Computed values

HISS run on threefold-coordinated C atom with one dangling bond and three Si neighbours, near the interface between Al2O3 and 4H-SiC(0001), 1.0 Å into the 4H-SiC from interface 2, the C face, (000-1), of 4H-SiC against Al2O3, total charge 0, reaction: C• + H2 → C-H + H (remark: one path at one site in one model; the dangling bond's spin starts on another atom; an end point may not be fully relaxed; the same calculation in HSE06 missed its lab check) finished: ΔE of reaction, isolated reactants to isolated products = 0.28 eV
RPBE run on a Si dangling bond (backed by three O) near the interface of SiO2 on Si(001) (model 4), 3.3 Å into the amorphous SiO2 from interface 1, total charge 0, reaction: Si• + HF → Si-F + H (remark: one path at one site in one model; not checked against measurements) finished: ΔE of reaction, isolated reactants to isolated products = -0.58 eV
DFT-r2SCAN run on a Ge dangling bond (backed by three Ge) near the interface of HfO2 on Ge(001), 0.7 Å into the Ge from interface 2, the lower (001) face of Ge against HfO2, total charge 0, reaction: Ge• + HF → Ge-F + H (remark: one path at one site in one model; not checked against measurements) finished: ΔE of reaction, isolated reactants to isolated products = 0.98 eV
RPBE run on Ge dangling bond bonded to two Si atoms and one Ge atom near the interface between SiO2 and fully relaxed Si0.75Ge0.25(001), 0.9 Å into the Si0.75Ge0.25 from interface 1, total charge 0, reaction: Ge• + HCl → Ge-Cl + H (remark: one path at one site in one model; an end point may not be fully relaxed; not checked against measurements) finished: ΔE of reaction, isolated reactants to isolated products = 1.81 eV
RPBE run on dangling bond on a Si atom with two Si-Ge bonds and one Si-O bond near the interface of a HfO2/SiO2 gate stack on Si0.75Ge0.25(001) pseudomorphically strained to Si, 0.4 Å into the Si0.75Ge0.25 from interface 4, the lower (001) face of Si0.75Ge0.25 against SiO2, total charge 0, reaction: Si• + HCl → Si-Cl + H (remark: one path at one site in one model; not checked against measurements) finished: ΔE of reaction, isolated reactants to isolated products = 0.60 eV
r²SCAN+rVV10 run on dangling bond of N3≡Si• type near the GaN(1-100)/Si3N4 interface, 5.0 Å into the amorphous Si3N4 from interface 2, total charge 0, reaction: Si• + H2 → Si-H + H (remark: one path at one site in one model; an end point may not be fully relaxed; the bonds that change differ from those named; not checked against measurements) finished: ΔE of reaction, isolated reactants to isolated products = 0.87 eV
HISS run on Ge dangling bond bonded to two Si atoms and one Ge atom near the interface between SiO2 and fully relaxed Si0.5Ge0.5(001), 0.5 Å into the Si0.5Ge0.5 from interface 2, total charge 0, reaction: Ge• + H2 → Ge-H + H (remark: one path at one site in one model; the same calculation in HSE06 missed its lab check) finished: ΔE of reaction, isolated reactants to isolated products = 1.28 eV